Calculated properties

DFT-LDA run on BaScP2O8 (space group P-3m1), neutral P monovacancy, 36-atom supercell, elemental reference states (remark: doubtful: it includes the strain energy of another functional's geometry) finished: formation energy = 14.31 eV